Computed values

Crystal & Space group & System & Method & Remark & Result \\
\hline
alpha-trisilicon tetranitride & - & vanadium substituting for silicon, Wyckoff 6c, CN = 4 (N), d$_{avg}$ = 1.74 Å, μ$_{i}$ = μ$_{i}$(elemental phase) & HSE06 hybrid DFT & a hybrid suits this metal reservoir poorly; not checked against measurements & defect formation energy E^f for a mid-gap Fermi level 0.83 eV; most stable charge state with the Fermi level at midgap -1 e; charge-state +1 formation energy (E$_{F}$ at the VB maximum) -0.18 eV; charge-state 0 formation energy (E$_{F}$ at the VB maximum) 1.16 eV; charge-state -1 formation energy (E$_{F}$ at the VB maximum) 3.90 eV; charge-state -2 formation energy (E$_{F}$ at the VB maximum) 9.49 eV \\
monoclinic diarsenic triselenide & - & tantalum interstitial defect, under the most favourable growth conditions for the dopant, Δμ_Ta = -2.36 eV relative to the elemental phase & r²SCAN+rVV10 with HSE06 band edges & a lower state may be missing; not checked against measurements & defect formation energy E^f for a mid-gap Fermi level 2.68 eV \\
InSb (indium monoantimonide) & - & tantalum substituting for indium, using elemental reference phases for the atomic chemical potentials & HSE06 hybrid DFT & an unsure finite-size correction; a hybrid suits this metal reservoir poorly; not checked against measurements & defect formation energy E^f for a mid-gap Fermi level 2.56 eV; most stable charge state with the Fermi level at midgap 0.00 e; charge-state +1 formation energy (E$_{F}$ at the VB maximum) 2.42 eV; charge-state 0 formation energy (E$_{F}$ at the VB maximum) 2.56 eV \\
ZnO (zinc monoxide) & - & phosphorus substituting for zinc, using elemental reference phases for the atomic chemical potentials & r²SCAN with HSE06 band edges & an unsure finite-size correction; not checked against measurements & defect formation energy E^f for a mid-gap Fermi level -2.21 eV; most stable charge state with the Fermi level at midgap 3 e \\
monoclinic gallium sesquioxide & - & carbon substituting for oxygen, Wyckoff letter i, multiplicity 4, first shell of 3 Ga, mean neighbour distance 1.87 Å, atoms exchanged with the pure elements & r²SCAN with HSE06 band edges & not checked against measurements & defect formation energy E^f for a mid-gap Fermi level 6.87 eV; most stable charge state with the Fermi level at midgap 0.00 e \\
Ge (germanium) & - & substitutional beryllium, using elemental reference phases for the atomic chemical potentials & HSE06 hybrid DFT & an unsure finite-size correction; not checked against measurements & defect formation energy E^f for a mid-gap Fermi level 0.66 eV; most stable charge state with the Fermi level at midgap -2 e; charge-state -2 formation energy (E$_{F}$ at the VB maximum) 1.42 eV \\
CuAu-ordered GaAlAs2 & P-4m2 & Au on Al's site, an ordered alloy, with the pure elements as reservoirs & r²SCAN with HSE06 band edges & not checked against measurements & defect formation energy E^f for a mid-gap Fermi level 2.62 eV; most stable charge state with the Fermi level at midgap -1 e \\
ZnInGaO4 & R3m & Pb on Zn's site, with the pure elements as reservoirs & rev-vdW-DF2 with HSE06 band edges & not checked against measurements & defect formation energy E^f for a mid-gap Fermi level 1.24 eV; most stable charge state with the Fermi level at midgap 2 e \\